When TcLa6O12 [R-3] is calculated with r²SCAN, the calculated band gap is 0.33 eV.

We ran r²SCAN on Al4Cu4Sr3 [I-43m] and found that its Cu quadrupolar coupling constant CQ (absolute value) is 10.6 MHz, its highest ν_NQR(Cu) is 5.30 MHz and its aluminum electric field gradient (Vzz) is 0.02 ×10²¹ V/m².

We ran r²SCAN on PbNaKF6 [P-31c] and found that its average Bader volume of K is 21.0 Å^3, its average Bader volume of Na is 8.3 Å^3, its average Bader volume of Pb is 13.1 Å^3 and its average Bader volume of F is 18.6 Å^3.

When AlIr4La2Ge3 [P-4m2] is calculated with r²SCAN, the D(EF) is 0.64 per eV per atom.

When Pd5Mg6As [Immm] is calculated with r²SCAN, the 400–700 nm absorption cross section per volume of a sphere in water in the small-particle limit is 21 μm²/μm³ and the 700–1350 nm absorption cross section per volume of a sphere in water in the small-particle limit is 4.2 μm²/μm³.

When Na5CuAs2 [P63/mmc] is calculated with r²SCAN, the hole effective mass mh* in the (001) plane is 1.6 m₀ and the m*h,∥c is 2.0 m₀.

We ran r²SCAN on Al3Cu2NiZrY2 [Amm2] and found that its Y 4d electron count per atom (filled states) is 2.2, its occupied Y 4d band center relative to the Fermi level is -2.10 eV, its Zr 4d electron count per atom (filled states) is 3.1, its occupied Zr 4d band center relative to the Fermi level is -1.89 eV, its Ni 3d electron count per atom (filled states) is 8.9 and its occupied Ni 3d band center relative to the Fermi level is -2.05 eV.

When AuCu9Pd2 [P4/mmm] is calculated with r²SCAN, the cell volume per atom is 12.6 Å³/atom.

We ran r2SCAN + SOC on Sn2ZrF8 [C2/m] and found that its r2SCAN gap with SOC is 4.14 eV.

We ran r2SCAN+rVV10 on BiPdSr [P6_3/mmc] and found that its local magnetic moment on Pd is 0.06 μ_B.

When KTmCl4 [C2/c] is calculated with r2SCAN+rVV10, the formation energy is -2.57 eV atom⁻¹.

We ran r²SCAN on PtPd3Ge4 [Pm] and found that its unscreened free-carrier plasma energy ħω_p is 4.86 eV, its lowest principal unscreened plasma frequency is 4.36 eV, its lowest plasmon frequency is 17.88 eV, its total solar absorptance of an opaque surface is 42 %, its daylight transmittance of a 10 nm film is 20 % and its width of the hyperbolic frequency range is 0.00 eV.

When Rh2CaBa3O9 [C2/c] is calculated with r²SCAN, the cell volume per atom is 14.7 Å³/atom.

When InAu11Ca [C2/m] is calculated with r²SCAN, the Bader partial charge averaged over Ca sites is 1.54 e, the Bader partial charge averaged over Au sites is -0.22 e and the Bader partial charge averaged over In sites is 0.92 e.

We ran r²SCAN on Y2FeAlC [P4/mmm] and found that its yttrium electric field gradient (Vzz) is -14.3 ×10²¹ V/m², its Y quadrupolar asymmetry parameter ηQ is 0.35, its iron electric field gradient (Vzz) is -10.0 ×10²¹ V/m², its Fe quadrupolar asymmetry parameter ηQ is 0.00, its aluminum electric field gradient (Vzz) is 0.19 ×10²¹ V/m² and its Al quadrupolar asymmetry parameter ηQ is 0.00.

When IrAs3O9 [P-1] is calculated with r2SCAN shifted to the HSE06 gap, the long-wavelength refractive index is 1.84, the high-frequency dielectric constant ε∞ is 3.37, the real part of the complex refractive index at 589 nm is 1.89, the optical birefringence (λ → ∞) is 0.118, the birefringence at a wavelength of 589 nm is 0.148 and the photon energy at which the direct absorption coefficient reaches 1 μm⁻¹ is 3.16 eV.